NiAs-type titanium monoselenide, Cd_Ti center, 1 out of 18; HSE; substitution energy 2.95 eV
rhombohedral PtPd2Ge4 (R-3m, No. 166), Ni_Pt center, 1 out of 4; GGA-PBEsol; substitution energy 0.60 eV
orthorhombic MoPt2Si3 (Pmc2_1, No. 26), Pd_Pt center (10-fold site), 1 out of 8; GGA-PBEsol; substitution energy 0.19 eV
hexagonal Zr4C2TeSe (P-6m2, No. 187), Hf_Zr center (site 1 of 2), 1 out of 16; PET-OMAD-S (machine-learned potential); substitution energy 0.15 eV
BeSe (P4/nmm), Sb substituting for Se, 1 in 16; r2SCAN+D3(BJ); substitution energy 3.42 eV
rhombohedral LaGaO3 (R-3c), H substituting for O, 1 in 18; r²SCAN; substitution energy 5.99 eV
trigonal Ca3Ga3Si2TaO14 (P321, No. 150), Cl_O center (next to 1 Ga and 1 Si), 1 out of 28; r2SCAN+D3(BJ); substitution energy 5.17 eV
tetragonal CaPtGa5 (P4/mmm, No. 123), Al_Ga center (12-fold site), 1 out of 20; r²SCAN; substitution energy 0.07 eV
ZrS2 (P63mc), Hf substituting for Zr, 1 in 8; r2SCAN+rVV10; substitution energy 0.00 eV
tetragonal Ag2ZnSiTe4 (I-42m, No. 121), B_Si center, 1 out of 5; BEEF-vdW (remark: doubtful: it includes the strain energy of another functional's geometry); substitution energy 1.20 eV
monoclinic CaPdSi (P2_1/c, No. 14), Pt_Pd center, 1 out of 8; BEEF-vdW (remark: doubtful: it includes the strain energy of another functional's geometry); substitution energy -0.55 eV
cadmium pyroborate (P-1), Zn replacing B (site 1 of 2), 1-in-8 replacement; HSE; substitution energy 6.03 eV
trigonal SnSi4C3Ge2 (P3m1, No. 156), P_C center (next to 1 Si), 1 out of 9; PET-OMat-S (machine-learned potential); substitution energy 0.40 eV
tetragonal AuAg2In (I-4m2, No. 119), Sn_In center, 1 out of 8; r2SCAN+D3(BJ) (remark: doubtful: it includes the strain energy of another functional's geometry); substitution energy 0.40 eV
triclinic PdAgF6 (P-1, No. 2), Cl_F center (site 1 of 6), 1 out of 36; HSE (remark: doubtful: it includes the strain energy of another functional's geometry); substitution energy 1.19 eV
trigonal TaMo3S7Se (P3m1, No. 156), Cl_Se center, 1 out of 4; PET-OMAD-S (machine-learned potential) (remark: doubtful: it includes the strain energy of another functional's geometry); substitution energy 0.30 eV
orthorhombic CsB2TaO6 (Pmn2_1, No. 31), Re_Ta center, 1 out of 4; GGA-PBEsol; substitution energy 5.85 eV
Nb2Mn3Pt (R-3m), Ni substituting for Pt, 1 in 4; r2SCAN+rVV10; substitution energy 0.49 eV
cubic YRh7 (Fm-3m, No. 225), Pd_Rh center (next to 12 Rh), 1 out of 28; SOGGA; substitution energy 0.29 eV
rhombohedral Al8C3N4 (R-3m, No. 166), Se_C center (4-fold site), 1 out of 12; PET-OMat-S (machine-learned potential); substitution energy 0.41 eV
monoclinic LiPbBr3 (P2_1/m, No. 11), Na_Li center, 1 out of 6; LDA (remark: doubtful: it includes the strain energy of another functional's geometry); substitution energy 0.12 eV
orthorhombic In5Al2Sb7 (Imm2, No. 44), Si_Sb center (site 3 of 4), 1 out of 14; r2SCAN-L (remark: doubtful: it includes the strain energy of another functional's geometry); substitution energy 1.17 eV
orthorhombic ordered GaTe0.25Se0.75 (Pmn2_1, No. 31), Ge_Ga center (site 3 of 4), 1 out of 16; rVV10; substitution energy 1.29 eV
orthorhombic TlSn2Br5 (Fmmm, No. 69), Sb_Sn center, 1 out of 8; PET-OMat-S (machine-learned potential); substitution energy 1.56 eV
tetragonal Sc2Pd2Ag (P4/mbm, No. 127), Zn_Pd center, 1 out of 12; LDA (remark: doubtful: it includes the strain energy of another functional's geometry); substitution energy 1.06 eV
monoclinic ordered Sn0.0625Ge0.375Si0.5625 (Pm, No. 6), Pb_Si center (site 1 of 9), 1 out of 18; GGA-PBEsol; substitution energy 1.03 eV
Nb7V (I4/mmm), Cr substituting for V, 1 in 4; BEEF-vdW; substitution energy 0.18 eV
monoclinic Mg2Cd3HgS6 (Cm, No. 8), Sb_S center (next to 3 Cd and 1 Mg), 1 out of 18; r²SCAN; substitution energy 3.21 eV
tetragonal Ca2InGaN2 (P4mm, No. 99), Sn_Ga center, 1 out of 4; GGA-PBEsol; substitution energy 0.54 eV
hexagonal Ta4AuC2As (P-6m2, No. 187), Sb_As center, 1 out of 4; MS0 (remark: doubtful: it includes the strain energy of another functional's geometry); substitution energy 1.55 eV
rhombohedral Hf2V3Rh (R-3m, No. 166), Y_Hf center, 1 out of 8; PET-OMat-S (machine-learned potential); substitution energy 1.17 eV
monoclinic Ca2RuSi2 (C2/m, No. 12), Ga_Si center (3-fold site), 1 out of 12; GGA-PBEsol; substitution energy 0.69 eV